Formula & Symmetry & Case & Functional & Remark & Solution energy of V relative to bulk V [eV] \\
\hline
TiN & No. 225 & vanadium at an interstitial site & r2SCAN meta-GGA & not checked against measurements & 8.10 \\